1. loss of H from the side group of cyclo[C(C(CH)(CH3))CHCHC(CH2)CHCH]* to the surface, giving cyclo[C(C(C)(CH3))CHCHC(CH2)CHCH]* + H*, on Ru(10-11): harmonic transition-state theory on RPBE//rev-vdW-DF2 log10 of the forward rate constant in s⁻¹ (200 °C) 8.4, log10 of the forward rate constant in s⁻¹ (300 °C) 9.2, log10 of the forward rate constant in s⁻¹ (400 °C) 9.7, log10 of the backward rate constant in s⁻¹ (300 °C, per site at unit coverages) 6.4
2. the reaction Mo(PhEt)* + O* → Mo(cyclo[C(CHCH3)CHCHCHCHCH])* + OH* on Mo(111), PhEt: ethylbenzene: harmonic transition-state theory on rev-vdW-DF2 (remark: this method missed its lab check on barriers) log10 of the forward rate constant in s⁻¹ (200 °C, per site at unit coverages) 3.0, log10 of the forward rate constant in s⁻¹ (300 °C, per site at unit coverages) 4.5, log10 of the forward rate constant in s⁻¹ (400 °C, per site at unit coverages) 5.7, log10 of the backward rate constant in s⁻¹ (300 °C, per site at unit coverages) 7.9
3. decomposition of surface-bound HCOOH to surface-bound HCOO and H on Rh(111) with 4.0 coadsorbed C atoms per nm², supercell area of 1.01 nm²: harmonic transition-state theory on RPBE//rev-vdW-DF2 log10 of the forward rate constant in s⁻¹ (200 °C) 6.6, log10 of the forward rate constant in s⁻¹ (300 °C) 7.7, log10 of the forward rate constant in s⁻¹ (400 °C) 8.4, log10 of the backward rate constant in s⁻¹ (300 °C, per site at unit coverages) 7.4
4. surface reaction Ir(CH2CHCH2)3(ads) + O(ads) → Ir(CH2CHCH2)2(CH2CCH2)(ads) + OH(ads) on Ir(211): harmonic transition-state theory on RPBE//rev-vdW-DF2 (remark: a much lower path may exist) log10 of the forward rate constant in s⁻¹ (200 °C, per site at unit coverages) -16.7, log10 of the forward rate constant in s⁻¹ (300 °C, per site at unit coverages) -11.5, log10 of the forward rate constant in s⁻¹ (400 °C, per site at unit coverages) -7.9, log10 of the backward rate constant in s⁻¹ (300 °C, per site at unit coverages) -17.0
5. the reaction SiC* → C* + Si* on Al/Ir-terminated IrAl(110): harmonic transition-state theory on RPBE//rev-vdW-DF2 log10 of the forward rate constant in s⁻¹ (200 °C) 6.5, log10 of the forward rate constant in s⁻¹ (300 °C) 7.6, log10 of the forward rate constant in s⁻¹ (400 °C) 8.4, log10 of the backward rate constant in s⁻¹ (300 °C, per site at unit coverages) 6.4